DFT results

compound  symmetry  case  theory  remark  result
PbPtSe  Pca21  -  r2SCAN+rVV10  -  calculated band gap 0.0 eV
Ag2BiInS4  P2/c  -  r²SCAN  -  energy of formation -0.4 eV/atom
monoclinic MgGaVO5H2  C2/m  temperature: 300  Boltzmann equation in PET-OMat, on a structure that the potential relaxed and DFT didn't  -  share of the lattice thermal conductivity that is tunnelling between modes at 300 K by the Boltzmann equation in a learned potential 7.09 %; share of the heat-carrying phonons' scattering that is by four-phonon collisions at 300 K by the Boltzmann equation in a learned potential 20.4 %; free path beyond which half of the heat is carried at 300 K by the Boltzmann equation in a learned potential 20.0 nm; lattice thermal conductivity along a at 300 K by the Boltzmann equation in a learned potential 5.56 W/(m K); lattice thermal conductivity along b at 300 K by the Boltzmann equation in a learned potential 14.77 W/(m K); lattice thermal conductivity along c at 300 K by the Boltzmann equation in a learned potential 4.71 W/(m K)
Sr4Ru3O10  Cmce  -  Meep, on r2SCAN  -  wire-grid extinction ratio at 248 nm 11.8 dB; wire-grid transmittance at 248 nm 61 %
Cu2SiSe3  Cc  -  r2SCANh  -  net moment 0.0 μB/atom
cubic Li16Cu5Al11  F-43m  -  r²SCAN  -  least plasma energy over polarisations 5.96 eV; ratio of the second-greatest to the greatest of the three principal plasma energies 1; share of sunlight that a flat surface absorbs 28 %; transmittance of daylight through a film 10 nm thick 69 %; plasmonic quality −ε1/ε2 at 633 nm 2.21; reflectance at 633 nm 74 %
orthorhombic La2MgO4  Cmce  (111) face  r²SCAN  -  surface energy 1.1 J/m2
tetragonal Nb5Te4  I4/m  -  r2SCAN, for the best-conducting or the mean polarisation  above a zero of ε1 at 1.55 eV that is too damped to count  energy of the lowest plasmon for the best-conducting or the mean polarisation 19.86 eV